Compound & System & Functional & Remark & Result \\
\hline
bare W(110) slab & reaction HfCp(NMe2)3 → C11H22HfN3* + H* (by C-H scission; HfCp(NMe2)3 = (cyclopentadienyl)tris(dimethylamido)hafnium) at a full inhibitor layer of (dimethylamino)dimethyl(octyl)silane (bound by SiMe2(nOct)(NMe2) → SiC11H26N* + CH3*; 1.3 per nm²), 1.48 nm² supercell, gas pressure 10 Pa & transition-state theory on r²SCAN+rVV10 & not checked against measurements; an unconfirmed saddle; assumes that the H is carried off; with estimated vibrations & log10 of the net rate per site in s⁻¹, ignoring competing reactions (150 °C) -9.8; log10 of the net rate per site in s⁻¹, ignoring competing reactions (250 °C) -9.3; log10 of the net rate per site in s⁻¹, ignoring competing reactions (350 °C) -8.9 \\
clean (100) surface of TiN & reaction [C4H9S]* + CCTBA → [C4H9S]Co2(CO)5(C6H10)* + CO (CCTBA = dicobalt hexacarbonyl tert-butylacetylene) at a full inhibitor layer of butanethiol (bound by BuSH → C4H9S* + ½ H2; 5.6 per nm²), 1.78 nm² surface unit cell & r²SCAN+rVV10 & not checked against measurements; from a constrained structure, not a true saddle; the reference layer relaxed to a lower form & transition-state energy (relative to the separated reactants) 5.66 eV \\
bare Cu(100) & reaction Ru(EtCp)2 → C14H17Ru* + H* (by C-H scission; Ru(EtCp)2 = bis(ethylcyclopentadienyl)ruthenium) at a full inhibitor layer of (dimethylamino)trimethylsilane (bound by SiMe3(NMe2) → SiC5H14N* + ½ H2; 2.0 per nm²), 1.01 nm² cell & rev-vdW-DF2//r²SCAN+rVV10 & not checked against measurements & transition-state energy (relative to the separated reactants) 1.46 eV; shift of the transition-state energy by the inhibitor (inhibited less uninhibited surface, each at its best site) 1.17 eV; reaction energy (from the separated reactants to the adsorbed products) 1.01 eV \\
bare amorphous HfO2 & reaction [C4H9S]* + Hf(NMe2)4 → NMe2* + [C4H9S]Hf(NMe2)3 (Hf(NMe2)4 = tetrakis(dimethylamido)hafnium) at a full inhibitor layer of butanethiol (bound by BuSH → C4H9S* + H*; 0.8 per nm²), 1.19 nm² cell, gas at 10 Pa & transition-state theory on ωB97M-V//r²SCAN+rVV10 & not checked against measurements; in the adsorbed product the ligand only bridges to the surface; no saddle was found; one patch of a glass that a learned potential made; the products lie above the transition state; with estimated vibrations & log10 of the net rate per site in s⁻¹, ignoring competing reactions (150 °C) -21.8; log10 of the net rate per site in s⁻¹, ignoring competing reactions (250 °C) -13.4; log10 of the net rate per site in s⁻¹, ignoring competing reactions (350 °C) -7.7 \\
amorphous SiO₂ surface bearing 4.1 OH groups per nm² & bis(1-dimethylamino-2-propoxo)nickel adsorbed, 1.45 nm² surface unit cell & transition-state theory on rev-vdW-DF2//r²SCAN+rVV10 & not checked against measurements; one patch of a glass that a learned potential made; the slab has a lower form & Arrhenius activation energy of molecular desorption (250 °C) 1.78 eV; log10 of the rate constant of molecular desorption in s⁻¹ (150 °C) -2.1; log10 of the rate constant of molecular desorption in s⁻¹ (250 °C) 1.9; log10 of the rate constant of molecular desorption in s⁻¹ (350 °C) 4.7; log10 of the rate constant of molecular desorption in s⁻¹ (450 °C) 6.6 \\
bare Ru(0001) & reaction [C6H5S]* + Hf(NMe2)4 → NMe2* + [C6H5S]Hf(NMe2)3* (Hf(NMe2)4 = tetrakis(dimethylamido)hafnium) at a full inhibitor layer of benzenethiol (bound by PhSH → C6H5S* + ½ H2; 1.9 per nm²), 1.57 nm² cell & optB88-vdW//r²SCAN+rVV10 & not checked against measurements & reaction energy (from the separated reactants to the adsorbed products) -0.16 eV \\